First-principles data

| Formula | Symmetry | Functional | Result |
|---|---|---|---|
| C₂NCl₃ | R3m, #160 | r2SCAN+D4 | volumetric mass density 1.80 g/cm^3; decomposition energy ΔEd (compound minus competing phases) 290 meV/atom |
| MgCu4In | F-43m | DFT-r2SCAN | volumetric mass density 7.66 g/cm^3; decomposition energy ΔEd (compound minus competing phases) -38 meV/atom; E_coh 3.40 eV per atom; density of states at the Fermi level 0.43 per eV per atom |